## ordered W0.375Mo0.625 [#229], in the Nb3Mo5 lattice
PBEsol results
mean density of states in a window of roughly ±0.2 eV centred on EF: 0.572 states/eV per atom

## HfSeH2 [#31], +2% uniaxial deformation along [100]
PBEsol results
mean density of states in a window of roughly ±0.2 eV centred on EF: 0.010 states/eV per atom
E(ε) − E(0): 3.040 meV/atom
uniaxial stress (tension positive): 4.134 GPa

## La4P3Se [#139], in the Y4P3Se lattice
LAK results
mean density of states in a window of roughly ±0.2 eV centred on EF: 0.215 states/eV per atom

## CoRuTa [#194], at a pressure of 3 GPa
r2SCAN results
mean density of states in a window of roughly ±0.2 eV centred on EF: 0.595 states/eV per atom